First-principles data

AM05 predicts that a neutral Mg vacancy defect (Vac_Mg) (next to 3 Ga and 6 Mg) in triclinic BaMg₃Ga₂ (P1̄) (vs. pure elements, 36 atoms/cell) (remark: doubtful: it includes the strain energy of another functional's geometry) has a defect formation enthalpy ΔHf of 1.3 eV.
PET-OMAD-S (machine-learned potential) gives Pt5Ag (Cmmm) a heat of formation of 0.0 eV atom⁻¹.
hybrid DFT (HSE06) gives tetragonal Sr₂BiF₂ (I4/mmm) a near-Fermi-level density of states (DOS, window half-width ≈ 0.2 eV) of 0.130 states/eV per atom.
EAM (force field) predicts that tetragonal PtPd₅Ag₄ (P4/mmm) has a B0 of 152 GPa.
OFR2 predicts that a neutral Si vacancy defect (Vac_Si) in trigonal RuAl₆Si₂ (P31m) (vs. pure elements, 27 atoms/cell) has a defect formation enthalpy ΔHf of 1.4 eV.
SG4 predicts that S-site As (As_S) (next to 2 In, 3 Na and 1 Tl) in monoclinic Na₂TlInS₄ (P2/m) (1 out of 16) has a substitution energy of 2.3 eV.
PET-OMat-S+D3(BJ) (machine-learned potential) gives In8P2SnAs5 (P2) (middle pair) an E_int of the pair (< 0 for attraction) of -0.113 eV.
DFT (r2SCAN) gives a neutral N vacancy defect (Vac_N) (next to 3 Al and 1 In) in trigonal Sc₃In₂Al₃N₈ (P3m1) (supercell size: 48 atoms) an average outward displacement of the defect's nearest neighbors of 0.036 Å and a maximum atomic displacement in the host lattice of 0.408 Å.
optB88-vdW gives orthorhombic Cs₃K₂RbS₆ (Imm2) (remark: doubtful) a direction-averaged hole mass mh (harmonic mean) of 2.446 m0.
DFT (PBEsol) predicts that the (112̄0) facet of rhombohedral strontium hexafluorotitanate (SrTiF₆) (R3̄m) (14.3 Å thick) (remark: doubtful: this method may have relaxed the cell to another structure than the given one) has a VBM depth below vacuum of 9.5 eV.
hybrid DFT (HSE06) predicts that the (110) facet of monoclinic Hf₂Mo₂C₃ (C2/m) (9.0 Å thick) (remark: doubtful: it includes the strain energy of another functional's geometry) has a surface energy of 3.0 J m⁻².
hybrid DFT (HSE06) gives a neutral La vacancy defect (Vac_La) (14-fold site) in tetragonal La₅Al₂Sn (I4/mcm) (vs. pure elements, 32 atoms/cell) (remark: doubtful: it includes the strain energy of another functional's geometry) a defect formation enthalpy ΔHf of 1.9 eV.
DFT (PBEsol) gives a slab cut parallel to the (112̄0) plane of barium hexafluorotitanate (BaTiF₆) (≈7 Å thick, F → H substitution at the outermost F sites) a VBM depth below vacuum of 6.3 eV.
DFT (r2SCAN) gives the (110) facet of tetragonal Ir₅Pt (P4/mmm) (5.8 Å thick) a calculated bandgap of 0.0 eV.
MACE-MPA-0 (machine-learned potential) gives the (112̄0) facet of hexagonal Ti₄CrAlC₂ (P6̄m2) (4.5 Å thick) a surface energy of 2.2 J m⁻².
PBEsol+DMFT gives Mo-site Sc (Sc_Mo) (site 1 of 3) in trigonal Mo₃SnS₇Te (P3m1) (1 out of 9) a largest lasting magnetic moment of any d shell in the paramagnetic regime of 0.184 μ_B and a largest instantaneous d-electron local moment of 1.768 μ_B.
DFT (PBEsol) gives monoclinic MgGaAlSe₂S₂ (C2) a Voigt–Reuss–Hill shear modulus of 20.56 GPa, a Hill Young's modulus EH of 52.45 GPa, a highest Γ-point phonon frequency of the simulation cell of 433.8 cm^-1, an isotropic Poisson ratio (VRH) of 0.275, a longitudinal wave speed cL in a polycrystal of 4.353 km/s and a transverse elastic wave velocity in the polycrystal of 2.424 km/s.
DFT (PBEsol) predicts that the (110) facet of cubic Cs₂KRhCl₆ (Fm3̄m) (7.4 Å thick) has a surface energy of 0.2 J m⁻².
r2SCAN+D3(BJ) predicts that S-site As (As_S) (site 3 of 4) in monoclinic Ca₂GeS₄ (P2₁) (1 out of 16) has a net spin magnetisation per cell of 1 μ_B and a maximum site-projected spin moment of 0.388 μ_B.
r2SCAN+D3(BJ) gives a neutral B vacancy in Ga2Al3BAs6 (Cm) (72-atom cell, from the pure elements) (remark: doubtful: it includes the strain energy of another functional's geometry) a defect formation enthalpy ΔHf of 1.5 eV.
DFT (r2SCAN) predicts that a neutral N interstitial in Ti2NbCo2Al3 (Pmm2) (32-atom cell, from the pure elements) (remark: doubtful) has a defect formation enthalpy ΔHf of -2.2 eV.
HSEsol gives face-centered cubic palladium a near-Fermi-level density of states (DOS, window half-width ≈ 0.4 eV) of 1.364 states/eV per atom.
DFT (LDA) gives a sheet of VSCl (C2/m) (1 layer) a net spin moment of 0.0 μ_B/atom.
DFT (PBEsol) predicts that orthorhombic AgPdPb₈ (C222) (remark: doubtful: the cell and its end members may not have kept one structure) has an excess enthalpy over a mechanical mixture of Ccce PdPb₄ and Ccce AgPb₄ of -3.966 meV atom⁻¹.
hybrid DFT (HSE06) gives K-site Sr (Sr_K) (14-fold site) in tetragonal K₅PdO₂I (P4/mmm) (1 out of 20) a calculated widest band gap in the vicinity of the Fermi level of 1.483 eV and a calculated HOMO-LUMO gap of 0.000 eV.
SCAN+rVV10 predicts that the neutral N interstitial (Nᵢ) in tetragonal Mg₃AgIn₁₂ (P4/mmm) (supercell size: 32 atoms) has a near-Fermi-level density of states (DOS, window half-width ≈ 0.4 eV) of 0.373 states/eV per atom.
DFT (LDA) gives Ni-site Ag (Ag_Ni) (site 3 of 4) in trigonal Co₄Ni₂Cu (P3m1) (25% Ag substitution) a near-Fermi-level density of states (DOS, window half-width ≈ 0.4 eV) of 1.082 states/eV per atom, a spin polarization around the Fermi energy of -46.77 %, a net spin magnetisation per cell of 13.92 μ_B and a maximum site-projected spin moment of 1.591 μ_B.
DFT (PBEsol) predicts that the (110) facet of tetragonal Nb₂MoZn (P4/mmm) (6.9 Å thick) has a surface energy of 2.4 J m⁻².
DFT (PBEsol) gives LaPdAgSn2 (P4/nmm) a calculated bandgap of 0.0 eV.
DFT (r2SCAN) gives a neutral Rh vacancy defect (Vac_Rh) (site 2 of 3) in tetragonal La₂Rh₄GaSn₃ (P4̄m2) (vs. pure elements, 30 atoms/cell) a defect formation enthalpy ΔHf of 1.0 eV.
TPSS predicts that triclinic Sc₁₀C₂NCl₁₅ (P1) has a near-Fermi-level density of states (DOS, window half-width ≈ 0.4 eV) of 0.366 states/eV per atom.
MACE-MPA-0 (machine-learned potential) gives the (001) facet of monoclinic alumina (Al₂O₃) (P2₁/c) (10.1 Å thick) a surface energy of 1.1 J m⁻². Measurements on Al2O3 (phase not stated) find a mean surface energy of 0.905 J/m² (polycrystal).